1. monoclinic Sr2BiSbO2Te3 [Cm]: r²SCAN (remark: doubtful) mean electron mass 0.32 m_e
2. trigonal Pt4Ag2Se3S3 [P3m1]: HSE mean electron mass 0.24 m_e
3. orthorhombic Ba2Y2AgAuTe6 [Amm2]: rMS-RPBEl mean electron mass 0.68 m_e
4. monoclinic Sr2SiGeF2 [Cm]: r²SCAN (remark: doubtful) mean electron mass 0.30 m_e
5. In2SeS, sheet: vdW-DF-C09 mean electron mass 0.21 m_e
6. orthorhombic Cs2PdS2 [Immm]: DFT-LDA (remark: doubtful) mean electron mass 1.09 m_e
7. Ba2GeTe4 [P21/m]: GGA-PBEsol (remark: doubtful) mean electron mass 0.55 m_e
8. monoclinic NaCu3Hg2Ge2S8 [C2]: r²SCAN mean electron mass 0.10 m_e
9. monoclinic InGa3AlSb5 [Cm]: r2SCAN+D3(BJ) mean electron mass 0.03 m_e
10. ZrSn2S5Se [Cm], sheet, 1 layer: r2SCAN+D3(BJ) mean electron mass 1.17 m_e
11. alpha-magnesium chloride [R-3m], 2D sheet, 2 layers: HLE16 mean electron mass 0.53 m_e
12. trigonal KCdSbCl6 [P312]: GGA-PBEsol (remark: doubtful) mean electron mass 1.05 m_e
13. triclinic Mg4SiGe3P2As6 [P1]: GGA-PBEsol mean electron mass 0.14 m_e
14. monoclinic HfZrSSe3 [Cm]: GLLB-SC (remark: doubtful) mean electron mass 0.52 m_e
15. rhombohedral KNaHg2Br6 [R-3]: DFT-LDA mean electron mass 0.45 m_e
16. Sn2BO3Cl [P321]: r²SCAN (remark: doubtful) mean electron mass 1.13 m_e
17. tetragonal GaAl4As4Sb [I-4m2]: GGA-PBEsol mean electron mass 0.11 m_e
18. Ca2AgGaSe4 [I-42m]: r²SCAN mean electron mass 0.23 m_e
19. triclinic HgVO3 [P-1]: rVV10 (remark: doubtful) mean electron mass 1.54 m_e
20. orthorhombic Sc2SiGeO7 [Imma]: r²SCAN (remark: doubtful) mean electron mass 2.80 m_e
21. rhombohedral Ba4HfSn2RuO12 [R-3m]: GGA-PBEsol (remark: doubtful) mean electron mass 4.06 m_e
22. monoclinic cobalt(III) chloride [C2/m], 2D sheet, 2 layers: HSE (remark: doubtful) mean electron mass 5.69 m_e
23. monoclinic In2Sb4Te9 [Cm], 2D sheet, 2 layers: HSE06+D3 (remark: doubtful) mean electron mass 0.38 m_e
24. tetragonal NaAlSe2 [I-42d]: rev-vdW-DF2 mean electron mass 0.22 m_e